DFT results

* rock-salt HgS: PET-OMAD-S (machine-learned potential) energy relative to the zinc blende structure 113.2 meV/atom